Computed values

Formula  System  Method  Remark  Mean length of the S atom's bonds to the host (in the top atomic layer (a covered site)) [Å]  Mean length of the S atom's bonds to the host (in the top atomic layer (a threefold site next to one anion)) [Å]
H-covered InP(001)-2×2  neutral S atom on P's site, one H on each dimer, 1.39 nm² cell  r²SCAN+rVV10  includes a rearrangement of the surface  2.63  2.49